HISS run on a Ge dangling bond (backed by three Ge) with added OH near the interface of Al2O3 on Ge(001), 0.3 Å into the Ge from interface 1, the upper (001) face of Ge against Al2O3 (remark: one site in one model; includes a wider rearrangement of the stack; the site was built around H, so may be tight; a lower structure may be missing; the passivant also bonds to other atoms; not checked against measurements) finished: passivation reaction energy (negative if exothermic) exchanging atoms with O2 molecules and H2 molecules (Fermi level at mid-gap of Ge) = -2.30 eV, passivation reaction energy (negative if exothermic) from H2O, releasing 1/2 H2 (Fermi level at mid-gap of Ge) = 0.45 eV